First-principles data

BN in No. 216, vacancy–C defect pair (VN–CN), charge +1, spin 1/2, about Cs symmetry, nucleus: B with 4 N at 1.55 to 1.60 Å, 2.41 Å from the atom with the most spin, mean of 2 alike / HSE (remark: in a test radical the isotropic part was over 25% off the all-electron value) / boron-11 hyperfine tensor eigenvalue closest to zero: 4.46 MHz / principal ¹¹B hyperfine coupling constant with the second-largest absolute value: 4.69 MHz / largest-magnitude principal value of A(¹¹B): 7.11 MHz / core polarisation term of the ¹¹B isotropic HFCC: -0.50 MHz